Simulation summary

formula, system, method, remark, +2/+1 CTL referenced to the 4H-SiC VBM [eV], +1/0 CTL referenced to the 4H-SiC VBM [eV]
O_i near the SiO₂/4H-SiC(112̄0) interface, "within amorphous SiO₂, 0.0 Å off interface 1, attached to 3 Si in charge state q = +2, to 2 Si in charge state q = -2", TASK, one site in one model; a metastable level in HSE06; includes a wider rearrangement of the stack; the defect moves or rebonds away from this site; its depth differs with its charge; the same calculation in HSE06 missed its lab check, 1.04, 1.13